First-principles data

HSE06 run on TlBa2PrCu2O7 (P4/mmm, tetragonal) (remark: 4f levels left out) finished: calculated minimum direct band gap = 2.41 eV
HSE06 run on Cu2Ga2Te3Se (C2, monoclinic) finished: calculated minimum direct band gap = 1.34 eV, calculated band gap with SOC = 1.15 eV, calculated SOC-corrected minimum direct gap = 1.15 eV
r2SCAN+rVV10 run on RbCrP2Se5S2 (C2) finished: calculated minimum direct band gap = 1.82 eV
HSE06 run on C27H33N3O5 (P1, triclinic) finished: calculated minimum direct band gap = 3.83 eV, calculated band gap with SOC = 3.83 eV
HSE06 run on SrNb4Se8 (C2/m, monoclinic) finished: calculated minimum direct band gap = 0.17 eV
HSE06 run on Zn2Ni11O13 (Immm) finished: calculated minimum direct band gap = 4.18 eV
HSE06 run on CoBr2·2H2O (C2/m) finished: calculated minimum direct band gap = 4.04 eV
HSE06 run on Li2BaSiO4 (P63cm) finished: calculated minimum direct band gap = 6.31 eV, calculated band gap with SOC = 6.31 eV
HSE06 run on LiCoRhF6 (P42nm, tetragonal) finished: calculated minimum direct band gap = 3.99 eV
HSE06 run on CeBi3S6 (P21/m, monoclinic) finished: calculated minimum direct band gap = 2.05 eV
HSE06 run on Ag2AlF5 (Cmcm) finished: calculated minimum direct band gap = 3.48 eV, calculated band gap with SOC = 3.36 eV
HSE06 run on h-ferrosoferric oxide (Cmcm, orthorhombic) finished: calculated minimum direct band gap = 1.77 eV
HSE06 run on TlZnPdF6 (Imma, orthorhombic) finished: calculated minimum direct band gap = 2.69 eV
HSE06 run on CuCoCrO4 (P4122) finished: calculated minimum direct band gap = 1.27 eV
HSE06 run on BaCuPd2F8 (P-1, triclinic) finished: calculated minimum direct band gap = 3.24 eV
r2SCAN+rVV10 run on C10H17N7O2 (P-1, triclinic) finished: calculated minimum direct band gap = 2.11 eV
HSE06 run on Ba2Cd(BO3)2 (C2/m, monoclinic) finished: calculated minimum direct band gap = 5.04 eV, calculated band gap with SOC = 5.04 eV
HSE06 run on RbKGeI4 (I4mm) finished: calculated minimum direct band gap = 1.24 eV, calculated band gap with SOC = 1.10 eV, calculated SOC-corrected minimum direct gap = 1.10 eV
HSE06 run on C2H7BF4N4O (P21/c, monoclinic) finished: calculated minimum direct band gap = 6.64 eV, calculated band gap with SOC = 6.61 eV
HSE06 run on LiTlCdSe3 (Cm, monoclinic) finished: calculated minimum direct band gap = 1.43 eV, calculated band gap with SOC = 1.30 eV, calculated SOC-corrected minimum direct gap = 1.30 eV
HSE06 run on CsKYb2Bi2 (P4mm) finished: calculated minimum direct band gap = 1.34 eV, calculated band gap with SOC = 0.86 eV, calculated SOC-corrected minimum direct gap = 0.86 eV
HSE06 run on Fr2LiLaI6 (Fm-3m, cubic) finished: calculated minimum direct band gap = 4.07 eV, calculated band gap with SOC = 3.82 eV, calculated SOC-corrected minimum direct gap = 3.82 eV
HSE06 run on LaCuO3 (P4/mbm, tetragonal) finished: calculated minimum direct band gap = 2.27 eV
HSE06 run on NbVO4 (C2) finished: calculated minimum direct band gap = 1.12 eV